Simulation summary

- elementary step cyclo[CH2CH2CHCHCH2CHCHCH]* → cyclo[CCH2CH2CHCHCHCH2CH]* + H* on the Ir(100) surface: rev-vdW-DF2 d(C–H) at the transition state for the bond being cleaved 1.56 Å, TS imaginary mode frequency with a frozen slab (absolute value) 818 cm^-1, net atomic Bader charges summed over the adsorbate in the transition state -0.29 e, zero-point energy contribution to the forward activation barrier -0.22 eV
- elementary step HCOOH* → COOH* + H* on Rh(211) precovered with 1.7 cyclopentadienyl groups per nm², 1.78 nm² surface supercell: rev-vdW-DF2 (remark: the barrier may be too high, as the path starts above the reactants' lowest state; the layer rearranges into a higher form than its reference, and a lower one may exist; the search may have missed a lower arrangement of the layer; the saddle is mainly another motion than the bond's breaking) d(C–H) at the transition state for the bond being cleaved 1.13 Å, TS imaginary mode frequency with a frozen slab (absolute value) 37 cm^-1, net atomic Bader charges summed over the adsorbate in the transition state -0.31 e, zero-point energy contribution to the forward activation barrier -0.03 eV